Computed values

Ag8Hg3Sn4WSe16 (space group P1) by r2SCAN+rVV10 => net spin moment 0.00 μ_B/atom
Sc4Sb3Se (space group R-3m) by r²SCAN => net spin moment 0.00 μ_B/atom
Li2LaCu9 (space group P4/mbm) by r²SCAN => net spin moment 0.00 μ_B/atom
La2MgO2Se2 (space group P42/nmc) by r²SCAN => net spin moment 0.00 μ_B/atom
CsErFeSe3 (space group Cmcm) by r²SCAN (remark: 4f moments left out) => net spin moment 0.00 μ_B/atom
HoMnAl (space group Imma) by r²SCAN (remark: 4f moments left out) => net spin moment 0.00 μ_B/atom
Ba2RuO3 (space group Immm) by r²SCAN => net spin moment 0.00 μ_B/atom
yttrium oxyselenide (Y2O2Se) (space group P-3m1) by r2SCAN+rVV10 => net spin moment 0.00 μ_B/atom
HgBiAs (space group Pmn21) by r2SCAN+rVV10 => net spin moment 0.00 μ_B/atom
Zn35MoO36 (space group Cm) by r²SCAN => net spin moment 0.04 μ_B/atom
NaLi2PS4 (space group I-42m) by r²SCAN => net spin moment 0.00 μ_B/atom
ordered Hg0.25Cd0.75Se (space group Pmn21) by r2SCAN+rVV10 => net spin moment 0.00 μ_B/atom
dilead trioxide (Pb2O3) (space group P21/c) by r²SCAN => net spin moment 0.00 μ_B/atom
Sc17Ru9Hg9 (space group P4mm) by MS2 => net spin moment 0.00 μ_B/atom
SrCaGe (space group Pnma) by r2SCAN+rVV10 => net spin moment 0.00 μ_B/atom
Sr2TaN3 (space group C2/c) by r2SCANh => net spin moment 0.00 μ_B/atom
pentacopper silicide (Cu5Si) (space group P-62m) by GGA-PBEsol => net spin moment 0.00 μ_B/atom
SrLaGaO4 (space group P212121) by r²SCAN => net spin moment 0.00 μ_B/atom
beryllium arsenide (Be3As2) (space group Ia-3) by r2SCAN+rVV10 => net spin moment 0.00 μ_B/atom
Mn5Rh2 (space group C2/m) by r²SCAN => net spin moment 0.00 μ_B/atom
Ag2ZnSnSe2S2 (space group C2) by r2SCAN+rVV10 => net spin moment 0.00 μ_B/atom
BiCoO(PO4) (space group P21/c) by r2SCAN+U => net spin moment 0.00 μ_B/atom
Li3Fe2F7 (space group C2/c) by r2SCAN+U => net spin moment 0.00 μ_B/atom
YFeGe2O7 (space group C2/m) by r2SCAN+U => net spin moment 0.00 μ_B/atom